compound	space group	case	method	length of the most stretched W–W bond at 0% tensile strain [angstrom]	length of the most stretched W–W bond at 1% tensile strain [angstrom]	length of the most stretched W–W bond at 2.5% tensile strain [angstrom]	length of the most stretched W–W bond at 5% tensile strain [angstrom]	length of the most stretched W–W bond at 7.5% tensile strain [angstrom]	length of the most stretched W–W bond at 10% tensile strain [angstrom]
W	Im-3m	ordered alloy with Ca on 1 of 16 W sites, neutral W15Ca cell of symmetry Pm-3m, in tension along [100], other stresses relaxed	r2SCAN meta-GGA	3.239	3.276	3.332	3.425	3.521	3.624